Simulation summary

r²SCAN predicts that tetragonal MgGa2Al2 in #139 has a Ga-4s N(E_F) per eV per Ga atom of 0.067, a Ga-4p N(E_F) per eV per Ga atom of 0.22 and an Al-3p N(E_F) per eV per Al atom of 0.17.
r²SCAN predicts that tetragonal SrZrRh in #129 has a Sr-4d N(E_F) per eV per Sr atom of 0.72, a Zr-4d N(E_F) per eV per Zr atom of 1.49 and a Rh-4d N(E_F) per eV per Rh atom of 0.37.
r²SCAN predicts that tetragonal CuSn4 in #123 has a Cu-3d N(E_F) per eV per Cu atom of 0.15, a Sn-5s N(E_F) per eV per Sn atom of 0.10 and a Sn-5p N(E_F) per eV per Sn atom of 0.44.
r²SCAN predicts that tetragonal Mg3CrRh4 in #123 has a Cr-3d N(E_F) per eV per Cr atom of 0.68 and a Rh-4d N(E_F) per eV per Rh atom of 0.45.
r²SCAN gives Sc4Nb2In3N3 in C2/c a Sc-3d N(E_F) per eV per Sc atom of 0.29, a Nb-4d N(E_F) per eV per Nb atom of 0.47, an In-5s N(E_F) per eV per In atom of 0.028, an In-5p N(E_F) per eV per In atom of 0.14 and a N-2p N(E_F) per eV per N atom of 0.034.
r²SCAN predicts that rhombohedral Ba8Pt3Si43 in #155 has a Ba-5d N(E_F) per eV per Ba atom of 0.34, a Pt-5d N(E_F) per eV per Pt atom of 0.082 and a Si-3p N(E_F) per eV per Si atom of 0.16.
r²SCAN gives tetragonal ZrPd3Zn2 in #123 a Zr-4d N(E_F) per eV per Zr atom of 0.93, a Pd-4d N(E_F) per eV per Pd atom of 0.20 and a Zn-3d N(E_F) per eV per Zn atom of 0.005.
r²SCAN+U predicts that MnAmO3 in Pnma has a Mn-3d N(E_F) per eV per Mn atom of 0.069, an Am-6d N(E_F) per eV per Am atom of 0.004, an Am-5f N(E_F) per eV per Am atom of 0.18 and an O-2p N(E_F) per eV per O atom of 0.022.